Simulation summary

formula & space group & case & method & remark & result \\
\hline
O vacancy with added NH near the interface of amorphous Al2O3 on bixbyite In2O3(001) & - & 0.0 Å from interface 1, on the bixbyite In$_{2}$O$_{3}$ side & HISS & one site in one model; a metastable level in HSE06; involves a charge at which the stack's own anions bond to each other; the same calculation in HSE06 missed its lab check & ε(+2/+1) − E$_{VBM}$ of bixbyite In$_{2}$O$_{3}$ 1.33 eV \\
zinc-blende boron arsenide & - & complex of Si incorporated on the B sublattice and As on the B site, charge -1, atom: Si with 5 As at 2.27 to 2.52 Å, part of the defect & r2SCAN ΔSCF & such values missed their lab check; one k-point can split like atoms by about 0.3 eV; the frozen core may make Si's shifts 10 to 20% too large & initial-state contribution to the Si 2p core-level shift relative to substitutional Si on the B site in charge state +1 -1.25 eV \\
gas-phase ligand exchange AlH(CH3)2 + Al(N(CH3)2)3 → AlH(N(CH3)2)(CH3) + Al(N(CH3)2)2(CH3) & - & - & ωB97X-D3(BJ) & - & first reactant's reacting Al–C bond length 1.95 Å; Mayer bond order of the reacting Al-C bond in the first reactant 1.06; q$_{Hirshfeld}$(Al) in the first reactant 0.55 e; reacting Al-N bond distance in reactant 2 1.78 Å; Al–N Mayer bond order in the second reactant (reacting bond) 1.11; aluminum partial charge in reactant 2 (Hirshfeld scheme) 0.58 e \\
the reaction Co(tmeda)* → Co* + tmeda* on Si-terminated CoSi2(111) precovered with 2.7 Co per nm² & - & 1.12 nm² cell, tmeda: tetramethylethylenediamine & r2SCAN+rVV10//rev-vdW-DF2 & the same calculation in rev-vdW-DF2 missed its lab check on clean surfaces' barriers; may include the slab's own magnetism; the barrier may be far too high, as the path may not begin at the reactant's lowest pose; the barrier may be far too high, as the top wasn't joined to the reactant; no saddle, as the path falls straight to the products & energy of the highest point on the proposed path relative to the adsorbed reactant 1.10 eV; E$_{max}$(proposed path) − E(separately adsorbed products) 1.08 eV \\
zinc-blende indium phosphide & F$\bar{4}$3m, #216 & complex of Sn incorporated on the In sublattice and Mg incorporated on the In sublattice, charge 0, atom: P with 1 Sn at 2.50 Å, 1 Mg at 2.55 Å and 2 In at 2.58 Å, 2.5 Å from the defect & r2SCAN ΔSCF & such values missed their lab check, which had only other elements; one k-point can split like atoms by about 0.3 eV & P 2p core-electron binding energy shift (ΔCEBE) relative to the pristine lattice 0.06 eV; P 2p initial-state CLS vs. defect-free bulk -0.01 eV; ΔE$_{B}$(P 2p) due to final-state effects (vs. the pristine host) 0.07 eV \\
Ag(111) slab, initially bare, with F surface coverage of 1.2 atoms per square nanometre & - & removal of one surface atom as Ag(g), A = 0.86 nm² per surface cell & r2SCAN+rVV10 & not checked against measurements; an upper bound & lowest-energy removal cost among the sites examined, any ligands taken off the surface 3.80 eV \\
an O vacancy with added NH near the interface of amorphous Al2O3 on amorphous InGaZnO4 & - & 0.7 Å into the amorphous InGaZnO4 from interface 2 & TASK & one site in one model; a metastable level in HSE06; the glass itself may hold the carrier; the passivant doesn't stay bonded at the defect; includes a wider rearrangement of the stack; an unsure charge correction; the same calculation in HSE06 missed its lab check & (+6/+4) charge transition level above the VBM of amorphous InGaZnO$_{4}$ 0.31 eV \\
amorphous ternary oxide containing gallium and zinc in a mole ratio of 1 to 2 & - & Zn atom (bonded to 4 O; 3.07 Å from the defect) at an O vacancy holding two H (charge 0; as two H on metals; the missing O was bonded to 1 Ga and 3 Zn; nearest metals Ga at 1.8 Å, Zn at 2.1 Å, Zn at 2.2 Å, Zn at 3.1 Å and Zn at 3.2 Å) & r2SCAN meta-GGA & not checked against measurements; a learned potential made the glass; includes a lasting rearrangement of the glass; with the core hole its sign may differ & ΔE$_{B}$(Zn 1s, initial state) with respect to the pristine-film Zn average 0.34 eV; initial-state Zn 1s core-level binding energy shift relative to the same atom in the defect-free structure 0.29 eV \\
Mo Σ7 (321)[$\bar{1}$11] symmetric tilt GB (bcc) containing Ga & - & one impurity atom per 0.93 nm² & RPBE & only its sign in r2SCAN was checked against measurements & Rice-Wang change in work of separation per solute atom, solute at its most stable site on either fracture surface (negative if embrittling) -0.91 eV \\
Sr+Si co-substituted AlN in the zinc blende structure (cation site fractions: Sr 16.7%, Si 16.7%) & - & cell and ions relaxed to zero stress, single Al$_{32}$Sr$_{8}$Si$_{8}$N$_{48}$ SQS cell & HSE06 on r2SCAN+rVV10 geometries & this method missed its lab check & computed band-gap energy (counting any defect levels) 3.0 eV \\
SnSSe (Se/Sn/S, bottom to top) atop monolayer ZrS$_{2}$, AbC CaB stacking & - & stacking listed bottom to top, anions in uppercase, layers strained to a common in-plane lattice constant & optB86b-vdW & not checked against measurements & electrostatic potential difference (vacuum above minus vacuum below) -175.8 mV \\
the first transition state in the aqueous oxidation of the Si-Si bond of Si(OH)3-SiH2F (a cluster model of silicon) by peracetic acid & - & 3 further explicit waters, etchant at 1 mol/L, multistep oxidation; at this point: Si-O forms and H transfer & B3LYP-D4/C-PCM & - & interatomic distance r(Si-Si) for the bond to the departing group 2.348 Å; magnitude of the imaginary vibrational frequency 478 cm-1 \\
Si0.5Ge0.5(100)-(2×1), with one H on each dimer atom & - & band of the scissor of CH2 bonded to C and N (mixed with the antisymmetric deformation of CH3 bonded to C; 2 modes per cell) at the reacting site after the step Si-H* + Hf(NEtMe)4 → Si-Hf(NEtMe)3* + HNEtMe, 1.2 nm² cell & rev-vdW-DF2 & one random arrangement of the alloy; the product may have lower forms & mean harmonic wavenumber weighted by IR intensity 1415 cm-1 \\
amorphous ternary oxide containing gallium and zinc in a mole ratio of 1 to 1 & - & Zn atom (bonded to 4 O at 1.90 to 2.04 Å), quenched structure 4, no defects & LAK on r2SCAN geometries & such values missed their lab check; a learned potential made the glass & C_Q (e²qQ/h) of ⁶⁷Zn 23.8 MHz \\
W monomer on Cu(111) with a quarter of the first-layer atoms replaced by Sb & - & - & r2SCAN+rVV10 & the adatom is metastable, as it's lower once it enters or rearranges the surface; functionals disagree on its spin; the added element's arrangement is assumed & nearest-neighbour distance to Cu at the preferred adsorption site 2.52 Å; h$_{ad}$ at the global-minimum site (zero at the clean surface's outermost atom) 1.19 Å; Bader charge in the ground-state adsorption site 0.39 e; absolute Hirshfeld spin moment of the adatom at its most stable site 1.41 μB \\
barium-doped ZrO$_{2}$, antipolar orthorhombic phase (Pbca), 6.25% of cation sites doped, 3.12% of oxygen sites vacant as compensation & - & on a (001) polar-phase template at 0% epitaxial strain, in its own energetically favored orientation, one Zr$_{30}$Ba$_{2}$O$_{62}$ quasirandom configuration & r2SCAN meta-GGA & not checked against measurements & pseudocubic lattice parameter, shortest axis 5.072 Å; intermediate pseudocubic lattice constant 5.160 Å; longest pseudocubic axis 5.331 Å \\
the reaction Al(acac)I* → AlI* + acac* on Al-terminated NiAl(100) & - & acac: acetylacetonate & r2SCAN+rVV10//rev-vdW-DF2 & the same calculation in rev-vdW-DF2 missed its lab check & activation barrier relative to the adsorbed reactant 1.13 eV \\
a-In–Ga–Zn–O with cation ratio In:Ga:Zn = 4:1:1 & - & O atom (bonded to 4 In and 1 Zn; 3.10 Å from the defect) at an O vacancy (charge 0; the missing O was bonded to 4 In; nearest metals In at 1.9 Å, In at 2.2 Å, In at 2.3 Å, In at 2.7 Å and In at 3.9 Å) & LAK on r2SCAN geometries & such values missed their lab check; a learned potential made the glass & ¹⁷O QCC (C_Q) -1.11 MHz \\
amorphous ternary oxide containing indium and gallium in a mole ratio of 1 to 2 & - & O atom (bonded to 1 In and 2 Ga; 2.88 Å from the defect) at interstitial H (charge +1; as a hydroxyl; nearest metals Ga at 2.3 Å, Ga at 2.7 Å, In at 2.7 Å, Ga at 2.8 Å and Ga at 2.9 Å) & r2SCAN meta-GGA & such values missed their lab check; a learned potential made the glass; includes a lasting rearrangement of the glass & ¹⁷O QCC (C_Q) 5.95 MHz; EFG tensor asymmetry 0.20 \\
VN (vanadium nitride) & P$\bar{6}$m2, #187 & titanium impurity atoms dissolved, chemical potentials bounded by the elemental phases or spontaneous vacancy formation, competing compounds not considered & r2SCAN meta-GGA & this method missed its lab check & activation energy for V-vacancy-mediated diffusion at equilibrium under V-rich conditions, referenced to the most stable site 6.77 eV; equilibrium activation energy for diffusion by the V vacancy mechanism, relative to its most stable site (N-rich limit) 4.06 eV \\
amorphous indium zinc oxide (In:Zn = 1:2 in atomic ratio) with interstitial oxygen & - & mean over 3 sites with 1 In + 3 Zn around the defect's anion & HSE06 hybrid DFT & a learned potential made the glass; not checked against measurements; it may sooner change its charge at some sites; a lower hop is often missed & lowest single-hop barrier (charge -2, the spare oxide ion moves on) 0.97 eV \\
ordered Mg$_{0.75}$Cd$_{0.25}$Te & P$\bar{4}$3m, #215 & Gd incorporated on the Cd sublattice, ordered alloy & DD-RSH-CAM & a lower state may be missing; a charge may not be stable; this method missed its lab check on levels & spectral width of the emission at T = 300 K (h⁺ capture, initial q = 0) 0.48 eV \\
c-indium oxide & - & complex of an In monovacancy and Mg incorporated on the In sublattice, ground-state structure at each charge state q & DD-r2SCAN & the supercell may bias an open shell's anisotropy; not checked against measurements & lowest principal elastic dipole moment at charge 0 (positive sign: defect expands the lattice) -2.3 eV; middle principal value of the elastic dipole tensor P$_{ij}$ at q = 0 (positive = expands the crystal) -1.2 eV; highest principal component of the elastic dipole tensor, P$_{max}$ (charge state 0, positive for expansion of the host) 4.4 eV \\
IrO$_{2}$ (iridium oxide) & P4$_{2}$/mnm, #136 & Cr diffusing by the vacancy mechanism, on the Ir sublattice, in a pair with one Ir vacancy & r2SCAN meta-GGA & - & QTAIM (Bader) net atomic charge of Cr at the saddle point 2.02 e; m_Cr at the TS 2.07 μB; relaxation volume ΔV$_{rel}$ at the transition state 0.8 Å³; minimum Cr-O distance at the transition state 1.79 Å \\